DFT results

Compound  Symmetry  Theory  Remark  Energy of mixing from Cs3AgO and Cs3CuO in the P63/mmc structure [meV/atom]
hexagonal Cs₆CuAgO₂  P6̄m2, hexagonal  rSCAN  doubtful: it includes the strain energy of another functional's geometry  0.083